Calculated properties

1. Al4Ni3Co [P4/mmm], Pt substituting for Ni (next to 8 Al and 6 Ni), under +1.5% of biaxial strain in the (001) plane, 8.33% Pt: DFT (PBEsol) density of states N(E) averaged over approximately EF ± 0.4 eV 0.535 states/eV per atom, spin polarization ratio near the Fermi energy -4.71 %, largest single-site spin moment (m_max) 0.215 μB
2. ZrMo3Te8 [Pm]: DFT-LDA density of states N(E) averaged over approximately EF ± 0.4 eV 0.526 states/eV per atom